crystal; space group; case; functional; remark; result
As3 Ge1 In1 Zn1; Cm; substitutional C impurity at the As site, 2a site at x = 0.51, y = 0, z = 0.23, growth conditions giving the lowest defect formation energy; r2SCAN+rVV10 with HSE06 band edges; -; "formation energy E_f of the defect with charge 0 for a Fermi level at the top of the valence band 2.42 eV; formation energy E_f of the defect with charge -1 for a Fermi level at the top of the valence band 2.46 eV"
Ge3O4; P42/mbc; C on O's site, site 8h at 0.1 0.62 0, in the growth that favours it most; r2SCAN with HSE06 band edges; further charges may be stable; "formation energy E_f of the defect with charge 0 for a Fermi level at the top of the valence band 3.42 eV; formation energy E_f of the defect with charge -1 for a Fermi level at the top of the valence band 4.11 eV; formation energy E_f of the defect with charge -2 for a Fermi level at the top of the valence band 5.70 eV"
SrLaO; C2/m; (20-1) surface, ending in O over SrLa; r2SCAN+rVV10; -; surface energy σ 0.55 J/m^2
defect chalcopyrite ZnGa2Se4; -; Se self-interstitial; r2SCAN with HSE06 band edges; further charges may be stable; "(2+/0) transition level above the valence band 0.68 eV; (2+/0) transition level below the conduction band 1.84 eV"
(001) C1 Co1 Gd1 surface; P42/mmc; terminated by a half layer of Gd over CoC; r²SCAN; -; "mean surface energy γ 1.99 J/m^2; average tensile surface stress (τ_11 + τ_22)/2 1.0 N/m"
Al1 Cu2 Ga1 Te4; I-4; substitutional Mg impurity at the Ga site, at the allowed chemical potentials that minimize its formation energy; r2SCAN+rVV10 with HSE06 band edges; -; "formation energy E_f of the defect with charge 0 for a Fermi level at the top of the valence band 0.70 eV; formation energy E_f of the defect with charge -1 for a Fermi level at the top of the valence band 0.74 eV"
Ba1 Bi1 F1 Mg1; P4/nmm; F-on-Bi antisite; HSE; further charges may be stable; "(2+/+) double donor level above the valence band 0.45 eV; (2+/+) double donor level below the conduction band 1.05 eV; (+/0) donor level above the valence band 0.72 eV; (+/0) donor level below the conduction band 0.78 eV"
3R-MoSe2; R3m; Re on Mo's site, in the growth that favours it most; r2SCAN+rVV10 with HSE06 band edges; -; "formation energy E_f of the defect with charge +1 for a Fermi level at the top of the valence band -0.09 eV; formation energy E_f of the defect with charge 0 for a Fermi level at the top of the valence band 1.15 eV"
O4 Sr1 Te1; Pbcn; substitutional Cl impurity at the O site, defect on 8d at 0.21, 0.33, 0.13, under the growth conditions where it forms most easily; r2SCAN with HSE06 band edges; further charges may be stable; "formation energy E_f of the defect with charge +1 for a Fermi level at the top of the valence band -1.04 eV; formation energy E_f of the defect with charge 0 for a Fermi level at the top of the valence band 1.85 eV; formation energy E_f of the defect with charge -1 for a Fermi level at the top of the valence band 4.58 eV"
(010) Pt2 Sc1 Sn2 V1 surface; Pmn21; terminated by VPtSn over Pt; r²SCAN; -; surface energy σ 1.45 J/m^2
tetragonal BiOCl; P4/nmm; interstitial Cl; r2SCAN+rVV10 with HSE06 band edges; -; "number of unpaired electrons (q = +3) 0.00; number of unpaired electrons (q = +2) 1; number of unpaired electrons (q = +1) 0.00; number of unpaired electrons (q = -1) 0.00"
(10-10) Cu1 La3 S7 Sn1 surface; P63; terminated by S over S and La, from the bulk band edges; r²SCAN; -; electron affinity 3.55 eV